DFT results

the gas-phase dissociation OCH3 → CH3 + O, parent molecule: methoxy radical by ωB97M-V//ωB97X-D3(BJ) (remark: not checked against measurements) → BDE at 0 K 3.94 eV
F atom loss from gaseous RuF₆ to form RuF₅ by r2SCAN-D4//ωB97X-D3(BJ) (remark: not checked against measurements) → BDE at 0 K 2.40 eV
the gas-phase dissociation TaCl5(PH3) → TaCl4(PH3) + Cl by r2SCAN-D4//ωB97X-D3(BJ) (remark: not checked against measurements) → BDE at 0 K 3.79 eV
O atom loss from gaseous TiOF to form TiF by ωB97M-V//ωB97X-D3(BJ) (remark: not checked against measurements) → BDE at 0 K 6.70 eV